DFT results

intermetallic ZrPt5 in Cmmm
functional: DFT-PBEsol
elastic Debye temperature θD: 298.2 K